## AlGeMo (P3₂12)
DFT (r2SCAN) results
C11: 339 GPa
C12: 75.4 GPa
C13: 88.0 GPa
C33: 408 GPa
C44: 102 GPa
C15: -2.3 GPa

## Al₃La₂Pd (P6₃/mmc)
DFT (r2SCAN) results
C11: 122 GPa
C12: 42.0 GPa
C13: 63.0 GPa
C33: 129 GPa
C44: 44.7 GPa

## ordered IrGa₀.₅Al₁.₅ (Pmc2₁)
DFT (r2SCAN) results
C11: 286 GPa
C12: 158 GPa
C13: 146 GPa
C22: 283 GPa
C23: 98.4 GPa
C33: 213 GPa

## Sc2RhSi2 (C2/m)
DFT (r2SCAN) results
C11: 220 GPa
C12: 93.1 GPa
C13: 68.1 GPa
C22: 222 GPa
C23: 86.1 GPa
C33: 233 GPa

## GeLa₄SeTe₂ (P2/m)
r2SCAN+rVV10 results
C44: 53.1 GPa
C55: 52.3 GPa
C66: 37.1 GPa
C15: -22.8 GPa
C25: 22.8 GPa
C35: 0.3 GPa

## AgSbSe₃Sr (P2₁/m)
r2SCAN+rVV10 results
C44: 16.3 GPa
C55: 16.6 GPa
C66: 39.4 GPa
C15: -8.1 GPa
C25: -0.9 GPa
C35: -1.6 GPa

## GeLiSe₂ (P1̄)
DFT (r2SCAN) results
C24: -0.8 GPa
C25: -4.9 GPa
C26: -0.2 GPa
C34: -14.9 GPa
C35: 1.5 GPa
C36: -0.2 GPa

## Ag₂C₂O₅ (P1)
DFT (r2SCAN) results
C44: 13.9 GPa
C55: 21.1 GPa
C66: 7.8 GPa
C14: -7.8 GPa
C15: -11.8 GPa
C16: -12.3 GPa

## C₉H₁₀O₄ (P1)
r2SCAN+rVV10 results
C11: 22.9 GPa
C12: 12.3 GPa
C13: 27.3 GPa
C22: 25.8 GPa
C23: 11.9 GPa
C33: 50.6 GPa

## SnZn₃ (P1̄)
DFT (r2SCAN) results
C11: 120 GPa
C12: 41.2 GPa
C13: 40.1 GPa
C22: 114 GPa
C23: 38.9 GPa
C33: 70.2 GPa

## Ce2Ge3O9 (P-1)
r2SCAN+U results
C45: 1.0 GPa
C46: 8.4 GPa
C56: 1.7 GPa

## pyrite P₂Pt
DFT (r2SCAN) results
C11: 436 GPa
C12: 69.5 GPa
C44: 107 GPa

## CaPt₃Sc₂ (P4/mmm)
DFT (r2SCAN) results
C11: 151 GPa
C12: 95.6 GPa
C13: 85.4 GPa
C33: 166 GPa
C44: 43.8 GPa
C66: 52.0 GPa

## CaO₃S (P2₁/c)
DFT (r2SCAN) results
C46: -6.7 GPa

## CoCuO₁₂V₄ (P1)
r2SCAN+U results
C44: 29.3 GPa
C55: 33.9 GPa
C66: 34.5 GPa
C14: 0.4 GPa
C15: 3.7 GPa
C16: 5.7 GPa

## AgP₃Se₆ (C2)
r2SCAN+rVV10 results
C44: 8.4 GPa
C55: 5.3 GPa
C66: 15.2 GPa
C15: 1.5 GPa
C25: -2.5 GPa
C35: -0.2 GPa

## CNiSiY (P4/nmm)
DFT (r2SCAN) results
C11: 228 GPa
C12: 104 GPa
C13: 97.1 GPa
C33: 268 GPa
C44: 59.0 GPa
C66: 104 GPa

## Ba₂Ir₂Sn₃Zn (Cm)
DFT (r2SCAN) results
C44: 51.8 GPa
C55: 23.9 GPa
C66: 17.3 GPa
C15: 5.4 GPa
C25: -2.1 GPa
C35: -2.3 GPa

## AlAu₂Mg₈ (Imm2)
DFT (r2SCAN) results
C11: 113 GPa
C12: 51.8 GPa
C13: 14.1 GPa
C22: 68.7 GPa
C23: 60.9 GPa
C33: 98.7 GPa

## RuY₃Zn₂ (P4/mmm)
DFT (r2SCAN) results
C11: 134 GPa
C12: 57.0 GPa
C13: 54.8 GPa
C33: 103 GPa
C44: 42.2 GPa
C66: 43.4 GPa

## Hf₅Mn₄Rh (P4/mmm)
DFT (r2SCAN) results
C11: 250 GPa
C12: 84.1 GPa
C13: 81.2 GPa
C33: 195 GPa
C44: 65.4 GPa
C66: 71.7 GPa

## LaScGe3 (P63/mmc)
DFT (r2SCAN) results
C11: 166 GPa
C12: 56.9 GPa
C13: 43.0 GPa
C33: 118 GPa
C44: 43.8 GPa

## NiO₆RhSr₂ (P2₁/c)
r2SCAN+U results
C44: 67.1 GPa
C55: 73.9 GPa
C66: 44.2 GPa
C15: -4.0 GPa
C25: -1.5 GPa
C35: 2.5 GPa

## InScZr₆ (P6̄m2)
DFT (r2SCAN) results
C11: 150 GPa
C12: 59.3 GPa
C13: 57.2 GPa
C33: 168 GPa
C44: 39.3 GPa

## Hf₂N₂O (P1)
DFT (r2SCAN) results
C45: 6.1 GPa
C46: 0.6 GPa
C56: 0.4 GPa

## TaCoNiRh (Pmmm)
DFT (r2SCAN) results
C11: 365 GPa
C12: 190 GPa
C13: 206 GPa
C22: 369 GPa
C23: 168 GPa
C33: 410 GPa

## monoclinic fergusonite-type HoNbO₄
DFT (r2SCAN) results
C46: -0.9 GPa

## MnPt₄ (C2/m)
DFT (r2SCAN) results
C11: 341 GPa
C12: 198 GPa
C13: 152 GPa
C22: 313 GPa
C23: 187 GPa
C33: 370 GPa

## CuPtSc (Cmcm)
DFT (r2SCAN) results
C11: 212 GPa
C12: 130 GPa
C13: 144 GPa
C22: 189 GPa
C23: 101 GPa
C33: 205 GPa

## F₄NiZn (P1̄)
r2SCAN+U results
C11: 138 GPa
C12: 60.3 GPa
C13: 82.2 GPa
C22: 122 GPa
C23: 62.4 GPa
C33: 181 GPa

## Cu2Zn3(SO4)2(OH)6·4H2O (P-1)
DFT (r2SCAN) results
C44: 13.9 GPa
C55: 12.4 GPa
C66: 25.5 GPa
C14: -1.6 GPa
C15: -7.7 GPa
C16: 2.7 GPa

## AgLa₃S₇Si (P6₃)
DFT (r2SCAN) results
C11: 109 GPa
C12: 38.1 GPa
C13: 47.1 GPa
C33: 117 GPa
C44: 33.3 GPa